* monoclinic zirconia, Coᵢ: r2SCAN with HSE06 band edges emission width at 300 K (hole capture at charge +1) 0.68 eV
* AuAlTe₂ (Ibam, no. 72), V(Al), Δμ at the growth limit of lowest defect ΔH_f: r2SCAN+rVV10 with HSE06 band edges formation energy with Fermi level in mid gap 1.82 eV
* CuMgVO₄ (Cmcm, no. 63), Cu(Mg): r2SCAN with HSE06 band edges emission width at 300 K (electron capture at charge 0) 0.36 eV
* bixbyite indium oxide (Ia3̄, no. 206), C(O)-Sn(In) associate: HSE06 (remark: C_O–Sn_In(+5) may not be converged; C_O(+6) may not be converged) binding energy (positive if they attract) (Fermi level at mid-gap) -0.85 eV
* Zn₂Ti₃O₈ (C2/m, no. 12), (110) face, top layer O, then O and Zn, from the bulk band edges: HSE06 electron affinity 3.72 eV
* DyCuGe (P6₃mc, no. 186), (101̄0) face, top layer CuGe, then 2 Dy: r²SCAN outer atoms move out from slab middle (Cu) -0.14 Å, outer atoms move out from slab middle (Ge) -0.06 Å
* Er₂RuIn (P4/mmm, no. 123), (102) face, top layer Er, then RuIn: r²SCAN tensile surface stress averaged over directions 1.8 N/m
* Sr₃ZnCoO₆ (C2/c, no. 15), (110) face, top layer O, then SrZn, O, Sr and O, from the bulk band edges: r2SCAN+U ionization energy 4.50 eV
* wurtzite aluminum nitride, Si(Al)-Nᵢ associate: HSE06 (remark: the host may rearrange around Si_Al–N_i(-2)) net spin moment (charge -2) 0 μB
* C₆H₄Ag₂N₈ (Pna2₁, no. 33), O(N), at (0.15, 0.28, 0.47), Wyckoff 4a: HSE06 transition level above valence band (+1/0) 1.45 eV, transition level below conduction band (+1/0) 1.40 eV, transition level above valence band (0/-1) 1.80 eV, transition level below conduction band (0/-1) 1.04 eV
* zirconium pyrophosphate (ZrP₂O₇) (Pnnm, no. 58), Ta(Zr), Δμ at the growth limit of lowest defect ΔH_f: r2SCAN with HSE06 band edges (remark: further charges may be stable; The perfect crystal gains by a distortion that a defect or a carrier set off in another calculation, so it is probably unstable at 0 K, and these numbers are for the undistorted form) formation energy with Fermi level at valence band top (charge +1) -3.19 eV, formation energy with Fermi level at valence band top (charge 0) 1.56 eV
* Cu2InAlS4 (I-4), (101) surface, ending in Cu over S, from the bulk band edges: r²SCAN ionization energy 5.39 eV